Computed values

| Formula | Symmetry | Functional | Total magnetic moment per atom [μ_B/atom] |
|---|---|---|---|
| CrBO3 | R-3c | r2SCAN | 0.00 |